DFT results

HSE06 hybrid DFT gives SrRhO6I (P312, #149) a theoretical smallest direct gap of 3.934 eV.
TASK gives ZnIn2Te4 (R3m, #160) a theoretical smallest direct gap of 0.783 eV. In the lab, ZnIn2Te4 (phase not stated) shows a smallest direct gap of 1.9 eV (85 K, unpolarized reflection).